Zn₄Cu₃ (space group I4/mmm), uniaxial strain ε = -3% along [110]; PBEsol; average volume per atom 13 Å3/atom
Sc₃Y₂Ga₂N₇ (space group R3m), +2.4% (0001) biaxial strain, out-of-plane dimension fixed; r²SCAN+rVV10; calculated direct band gap 1.616 eV
W2PtCo2Si4 (space group P3m1); PET-OMat-S (machine-learned potential); elastic stiffness coefficient c44 32.48 GPa; ν (Hill average) 0.410; polycrystalline longitudinal sound velocity 4.832 km s⁻¹; polycrystalline transverse sound velocity 1.891 km s⁻¹; θ_D^el 259.4 K
Zr₆CrSb₂ (space group P-62m), uniaxial strain ε = -1.5% along [1-100]; HSE06; average volume per atom 21 Å3/atom
Na₄Li₄HfZrO₈ (space group P-1); r²SCAN; enthalpy of formation -2.6 eV/atom
KNbSe₂ (space group P6₃/mmc); PBEsol; elastic stiffness coefficient c33 132.1 GPa; elastic stiffness coefficient c44 39.24 GPa; ν (Hill average) 0.236; polycrystalline longitudinal sound velocity 4.679 km s⁻¹; polycrystalline transverse sound velocity 2.749 km s⁻¹; θ_D^el 322.8 K
CaPdMg₆ (space group P4/mmm); r²SCAN; DOS within ~0.2 eV of E_F 0.545 states/eV per atom
Ag₂InAlSSe₃ (space group P1); PBEsol; average volume per atom 25 Å3/atom
CaAu₂Sn₇ (space group I4/mmm); MS-B86bl; DOS within ~0.2 eV of E_F 0.443 states/eV per atom
In3GaP2Sb2 (space group Pm); WC; DOS within ~0.2 eV of E_F 0.097 states/eV per atom
Nb6Pd7 (space group R-3m); LDA; DOS within ~0.4 eV of E_F 1.076 states/eV per atom
Ge₃PbC₆ (space group R3m); vdW-DF2; DOS within ~0.2 eV of E_F 0.124 states/eV per atom
Al₄NP₂As (space group Pmm2); HSE06; calculated direct band gap 1.533 eV
YCoZn₄ (space group F-43m), at 10 gigapascals; r²SCAN; calculated direct band gap 0.849 eV
Ti₄InN₂S (space group P-6m2), (11-20) in-plane biaxial strain of -1.2%; PBEsol+DMFT; maximum dynamically screened moment of a d shell in the paramagnetic state 0.090 Bohr magnetons; maximum equal-time d-shell moment 1.553 Bohr magnetons; quasi-particle mass in units of the bare band mass 1.193
PdNiCuIn (space group Pmmm); HSE06; lowest ω_opt(Γ) (< 0 if imaginary) 104.6 cm-1
Ta₂Ir₅RuGe₄ (space group I4/mmm); LDA (VWN); DOS within ~0.4 eV of E_F 0.449 states/eV per atom
CoPt₃ (space group Cmmm); LDA; enthalpy of formation 0.0 eV/atom
AgCuMgSiSe₄ (space group I-4); r²SCAN; enthalpy of formation -0.6 eV/atom
Cd₃BeS₂Te₂ (space group Pm), (001) in-plane biaxial strain of +1.5%; LC-ωPBE; calculated electronic band gap 6.1 eV
C₈H₁₈N₂Te₄ (space group C2/m), at 1 gigapascals; r²SCAN+D3(BJ); CBM effective mass 1.39 m0
BeAg₂F₄ (space group I-42m); PBEsol; enthalpy of formation -1.8 eV/atom
CsKUBr6 (space group F-43m), +1.5% biaxial strain in the (111) plane; PBEsol+SOC; calculated electronic band gap 0.2 eV
GeSc₂S₄ (space group Fmmm); PBEsol (remark: doubtful: it relaxed to a cell whose proportions differ from the given one's by over 8%); DOS within ~0.4 eV of E_F 0.240 states/eV per atom; total energy with respect to the I-4m2-ordered phase 40.26 meV atom⁻¹
Mn₃FeGe₂F₁₂ (space group C2); r²SCAN+rVV10; net spin moment 1.1 μB per atom
YCuF₆ (space group R-3m); PBEsol; enthalpy of formation -2.6 eV/atom
C₂H₁₂Ga₂N₂ (space group P2₁/c), applied [001]–[010] shear of +2.25%; PET-OMat-S+D3(BJ) (machine-learned potential); elastic strain energy 0.155 meV atom⁻¹; shear stress σ_s 0.201 GPa
SnPtS₂Se₂ (space group Pm); HSE12s; calculated electronic band gap 1.1 eV
W₄ReMo₃Sn₄ (space group Amm2); PET-OMat-S (machine-learned potential); enthalpy of formation 0.1 eV/atom
Li₂MgZnN₂ (space group R3m); r²SCAN; hole effective mass (harmonic mean over directions) 0.528 m0
Au₃Cu₂ (space group R-3m); EAM (force field); bulk modulus K 155 GPa
anticotunnite Li₂O, at 8 gigapascals; HSE06; unit cell dimension a 4.926 Å; b-axis lattice constant 3.002 Å; lattice parameter c 5.656 Å; mass per unit volume 2.373 g/cm³; mean nearest-neighbour distance 1.897 Å; shortest O–neighbor distance in the first coordination shell 1.884 Å [experiment: Li2O (CaF2 type, Fm-3m) at ambient pressure: density = 2.013 g/cm³]